Computed values

| crystal | symmetry | method | result |
|---|---|---|---|
| C16H48Si8 | #2 | r²SCAN+rVV10 shifted to the HSE06 gap | refractive index at 589 nm for light polarized at 25° to b 1.75; n (λ = 589 nm, E at 23° to a) 1.75; refractive index at 589 nm at 40° to the c axis 1.81 |
| ZnZr2Sc | #99 | r2SCAN meta-GGA | real dielectric function ε1(633 nm) -2.5; imaginary permittivity ε″ at 633 nm 19 |
| ZrCo2Ga5 | I4/mmm | r2SCAN meta-GGA | electron occupation of the 4p subshell per gallium atom 2.1; occupied Ga 4p band centre relative to EF -4.09 eV |
| Sr2PdScO6 | P21/c | r2SCAN meta-GGA | electron occupation of the 4d subshell per palladium atom 7.6; occupied Pd 4d band centre relative to EF -4.44 eV; electron occupation of the 3d subshell per scandium atom 1.3; occupied Sc 3d band centre relative to EF -2.64 eV; electron occupation of the 2p subshell per oxygen atom 5.0; occupied O 2p band centre relative to EF -2.03 eV |